## trigonal AsCsF6 in P3m1, atoms: as cut
DD-RSH-CAM results
calculated electronic band gap from the dielectric-dependent range-separated hybrid DD-RSH-CAM: 14.32 eV